{"formula": "Hf2SnC MAX phase", "sg": "P63/mmc", "case": "(0001) surface", "xc": "r2SCAN", "surface energy [J/m²]": 1.9}